DFT results

Compound & Case & Theory & Remark & Isotropic In-115 hyperfine coupling constant of the atom with the largest spin density, charge state 0 [MHz] \\
\hline
near-interfacial H_i defect in an a-HfO2/a-InGa3Zn2O8 stack & 0.9 Å inside a-InGa3Zn2O8 from interface 1, O coordination number 1 (q = +1) and 1 (q = -1) & HSE & one site in one model; the H stays a proton, with its electrons on the stack's own atoms; this method missed its lab check & 4649.3 \\